First-principles data

Crystal; Case; Functional; Remark; C_Q(¹⁷O) [MHz]; Electric-field-gradient (EFG) asymmetry η
a-InGaZnO4 model prepared by cooling at 270 K/ps; "O atom (neighbours Ga at 1.87 Å (which has 4 O), In at 2.15 Å (4 O), In at 2.15 Å (5 O); 2.56 Å from the defect) at an O vacancy holding two H (charge 0; as two H on metals; the missing O was bonded to 2 In, 1 Ga and 1 Zn; nearest metals Ga at 1.8 Å, In at 2.2 Å, In at 2.3 Å, Zn at 2.3 Å and In at 3.6 Å)"; LAK on r2SCAN geometries; "such values missed their lab check; a learned potential made the glass"; 6.33; 0.19